[HSE06] CeMg (Pm-3m) (remark: doubtful): net magnetic moment μ = 0.11 μ_B/atom
[HSE06] Cd2P2Ra (I4/mmm), neutral cadmium self-interstitial, 25-atom supercell, elemental reference states (remark: doubtful: it includes the strain energy of another functional's geometry): defect formation energy = 4.11 eV
[rVV10] Cl2CoO8 (R-3), 2D slab, number of layers: 1: net magnetic moment μ = 0.27 μ_B/atom
[PBEsol] Mg2NiSc2 (Fmmm): crystallographic density D_x = 3.316 g/cm3, average nearest-neighbor distance ⟨d_NN⟩ = 2.870 Å, mean separation ⟨d⟩ between nickel and its 8 closest neighbors = 2.693 Å
[PET-OMat-S (machine-learned potential)] Ca2LaNiSr (P4/mmm), neutral vacancy on the nickel sublattice, 30-atom supercell, elemental reference states: defect formation energy = 0.76 eV
[r2SCAN] Pd4RuTi3 (110) surface (P4/mmm), film thickness 11.2 Å: average nearest-neighbor distance ⟨d_NN⟩ = 2.587 Å, film thickness (nucleus to nucleus) = 9.026 Å, minimum nearest-neighbour distance = 2.490 Å
[BEEF-vdW] Hf5Co2Pt (Fmmm), Ag substituting for Pt, 1 in 4: density of states within about 0.4 eV of the Fermi energy = 0.989 states/eV per atom
[r2SCAN] Al6Pt2Ta3Ti (P3m1): reflectivity at 589 nm = 49.41 %, n(589 nm) = 3.482, 589 nm extinction coefficient = 2.728, n(193 nm) = 2.102, 193 nm extinction coefficient = 2.377
[MS-B86bl] InMgRhZr (F-43m): hole conductivity effective mass (directional harmonic mean) = 0.756 m₀
[MACE-MPA-0 (machine-learned potential)] Ag2Al6Co3Ni (I4mm): transverse sound velocity v_t of the polycrystalline aggregate = 2.938 km s⁻¹, elastic Debye temperature θ_D = 415.5 K
[LDA] LuCo2Ge2 (I4/mmm), (100) surface, 5.8 Å film (remark: doubtful: it includes the strain energy of another functional's geometry): surface energy γ = 2.20 J m-2
[PBEsol] Cu3Au-type InPt3, platinum-site nickel, 1 of 24 replaced: density of states within about 0.4 eV of the Fermi energy = 0.727 states/eV per atom
[MS-B86bl] Hf3Se8Ta (P2/m), 2D slab, number of layers: 2: density of states within about 0.2 eV of the Fermi energy = 0.289 states/eV per atom
[r2SCAN] P2ScTi2Zr (100) surface (I4mm), film thickness 7.3 Å: work function Φ = 3.62 eV
[HSE06] Ta13W3 (Amm2), neutral W vacancy (next to 7 Ta and 1 W), 32-atom cell: density of states within about 0.4 eV of the Fermi energy = 0.923 states/eV per atom
[GAM] Cu2Pd3W (110) surface (P4/mmm), film thickness 3.9 Å: work function Φ = 4.59 eV